rev-vdW-DF2 predicts that Cl1 H2 Hg1 N1 (Pmma) has a crystallographic density Dx of 5.50 g/cm³. Measurements on Cl1 H2 Hg1 N1 (phase not stated) find a density of 5.7 g/cm³ (293 K).

GGA-PBEsol gives Mg6 Rh3 Sn1 (P4/mmm) an intrinsic resistivity at 300 K of 11.1 μΩ·cm.

GGA-PBEsol gives Mg4NiGe (P4/nbm) a volume per atom of 18.8 Å³/atom.

r²SCAN gives B1 H1 O2 (Cc) a formation energy from the elements of -1.95 eV per atom. Experiment gives B1 H1 O2 (phase not stated) a formation enthalpy of -794.25 kJ/mol (298.15 K).